{"compound": "Fr2ZnSe2", "space_group": "Ibam", "system": "neutral Fr interstitial, 30-atom cell, from the pure elements", "method": "PBEsol", "E_f [eV]": 1.75}